Formula & Symmetry & System & Theory & Electronic DOS in a window of about ±0.4 eV centered on the Fermi energy [states/eV per atom] \\
\hline
LaNiGe$_{3}$ & I4mm & Sb substitutional on Ge (SbGe) (5-fold site), 1 out of 15 & DFT-LDA & 0.314 \\